Calculated properties

crystal  symmetry  functional  electron effective mass [m_e]
Sc3YGaN5  R3m, No. 160  RPBE  0.30